We ran transition-state theory on r2SCAN+rVV10 on the reaction AlHMe2 → AlMe2* + H* (AlHMe2 = hydridodimethylaluminium) at a full inhibitor layer of butanethiol (bound by BuSH → C4H9S* + ½ H2; 6.1 per nm²) on clean (111) surface of copper (1.48 nm² periodic slab, gas held at 10 Pa) (remark: not checked against measurements; from a constrained structure, not a true saddle; the top may be a constrained point on the way into the layer; with estimated vibrations) and found that its log10 of the prefactor of the reaction from the adsorbed state in s⁻¹ (250 °C) is 12.1 and its log10 of the rate constant of the reaction from the adsorbed state in s⁻¹ (250 °C) is -8.7.

When tris(acetylacetonato)ruthenium adsorbed on a full inhibitor layer of bis(dimethylamino)dimethylsilane (bound by SiMe2(NMe2)2 → SiC6H17N2* + ½ H2; 1.9 per nm²) on clean (0001) surface of ruthenium (1.57 nm² supercell) is calculated with rev-vdW-DF2//r2SCAN+rVV10 (remark: not checked against measurements), the molecular adsorption energy (negative if bound) is -0.95 eV.

We ran r2SCAN+rVV10 on the reaction [C4H9S]* + SiH2I2 → I* + [C4H9S]SiH2I* at a full inhibitor layer of butanethiol (bound by BuSH → C4H9S* + ½ H2; 6.1 per nm²), less one molecule per cell, on bare W(110) (1.48 nm² cell) (remark: not checked against measurements; the reference layer relaxed to a lower form; the top may be a constrained point on the way into the layer) and found that its transition-state energy (relative to the separated reactants) is -0.45 eV.

When the reaction O-H* + WCl5 → O-WCl4* + HCl on TiN(111), with a full layer of O in the places of the next N, and H on one O in three (0.93 nm² cell) is calculated with rev-vdW-DF2//r2SCAN+rVV10 (remark: r2SCAN+rVV10 missed its lab check on barriers; a lower path may exist; other bonds change too), the transition-state energy (relative to the separated reactants) is -0.06 eV.

When the reaction O-H* + Hf(MeCp)2Me2 → O-Hf(MeCp)Me2* + MeCpH (Hf(MeCp)2Me2 = dimethylbis(methylcyclopentadienyl)hafnium) on amorphous MoO3 with 4.1 OH per nm² (a model of molybdenum's native oxide) (1.46 nm² cell, gas at 10 Pa) is calculated with transition-state theory on rev-vdW-DF2//r2SCAN+rVV10 (remark: this method missed its lab check on sticking probabilities; an upper limit; from a constrained structure, not a true saddle; one patch of a glass that a learned potential made; with estimated vibrations), the log10 of the rate constant of the reaction from the adsorbed state in s⁻¹ (250 °C) is 4.0.

When the reaction [C6H7N]* + HfCl4 → [C6H7N]·HfCl4 at a full inhibitor layer of aniline (bound by aniline → aniline*; 3.3 per nm²) on amorphous HfO2 bearing 6.7 fluorine atoms per square nanometer (1.19 nm² supercell) is calculated with rev-vdW-DF2//r2SCAN+rVV10 (remark: not checked against measurements; one patch of a glass that a learned potential made; the slab has a lower form), the reaction energy (from the separated reactants to the adsorbed products) is -0.25 eV and the reaction energy (from the separated reactants to the separated products) is 0.75 eV.

When the reaction C5H9O* + H2 → C5H10O + H* at a full inhibitor layer of pivalic acid (bound by tBuCOOH → C5H9O* + O* + ½ H2; 2.6 per nm²) on clean (110) surface of molybdenum (1.54 nm² periodic slab, gas held at 10 Pa) is calculated with transition-state theory on optB88-vdW//r2SCAN+rVV10 (remark: r2SCAN+rVV10 missed its lab check on layers' densities and losses), the Arrhenius activation energy of desorption of the gaseous product (250 °C) is 2.19 eV and the log10 of the rate constant of desorption of the gaseous product in s⁻¹ (250 °C) is -2.0.

When the reaction Ru(tmm)(CO)3 → Ru(tmm)(CO)2* + CO* (Ru(tmm)(CO)3 = tricarbonyl(trimethylenemethane)ruthenium) at a full inhibitor layer of ethanol (bound by EtOH → C2H5O* + ½ H2; 5.4 per nm²), less one molecule per cell, on bare Co(0001) (1.47 nm² cell, gas at 10 Pa) is calculated with transition-state theory on rev-vdW-DF2//r2SCAN+rVV10 (remark: not checked against measurements; from a constrained structure, not a true saddle; the product can fall back, so it assumes a further step that takes 1 s; the reference layer relaxed to a lower form; the top may be a constrained point on the way into the layer; with estimated vibrations), the log10 of the net rate per site in s⁻¹, ignoring competing reactions (150 °C) is -11.1.